crystal  symmetry  case  theory  remark  result  lab value
Sb2SSeTe  R3m, rhombohedral  2D sheet, thickness of 3 layers  DFT-LDA  doubtful  ionization energy 4.89 eV  -
GeBiSbTe4  R3m, rhombohedral  2D sheet, thickness of 2 layers  rev-vdW-DF2  -  mean distance to the nearest neighbour 3.006 Å; height between the outermost atoms 25.12 Å; mean spacing of the layers 13.89 Å  -
La3PTe2(110)  I4/mmm, tetragonal  thickness t = 12.7 Å  PBE+D3  doubtful: it includes the strain energy of another functional's geometry  surface energy 0.62 J/m2  -
MgZn2O3  Imm2  Mn substituting for Zn, 10% Mn  DFT (PBEsol)  -  net spin moment of the cell 5.001 μB; largest spin moment on one atom 4.275 μB  -
ZnSiP2  R3m  -  DFT (PBEsol)  -  energy of formation -0.20 eV/atom  ZnSiP2 (I-42d): formation enthalpy = -123.9 kJ/mol
GaScIn2O6  R3, rhombohedral  neutral scandium-site vacancy (VSc), 40 atoms per supercell  DFT (PBE)  -  computed widest gap near the Fermi level 2.169 eV; computed gap between filled and empty levels 0.000 eV  -
Ga4InP3As2  Cm, monoclinic  -  HSE06@PBE  -  computed widest gap near the Fermi level 0.805 eV; computed gap between filled and empty levels 0.805 eV  -
In2GaN3  P3m1  Zn substituting for Ga (site 1 of 2), 1 in 6  DFT (PBEsol)  -  lattice constant a 3.415 Å; lattice constant c 16.64 Å; mean distance from the doped site to its 4 nearest neighbours 2.096 Å; change in volume per atom -0.085 %  -
AlGaIn2N4(11-20)  P3m1, trigonal  thickness t = 8.4 Å  DFT (PBE)  -  electron affinity 4.52 eV  -
Zn4CoO5  Immm, orthorhombic  -  DFT-LDA  doubtful: it includes the strain energy of another functional's geometry  energy of formation -1.34 eV/atom  -
delta′-NbN(10-10)  -  thickness t = 5.1 Å  DFT (PBEsol)  -  mean distance to the nearest neighbour 2.117 Å; distance between the film's outermost nuclei 3.785 Å; shortest distance between two atoms 2.102 Å  -
Sc2PBr3  P4/mmm, tetragonal  -  PET-MAD-S 1.6 (machine-learned potential)  -  volume 25.6 Å³/atom  -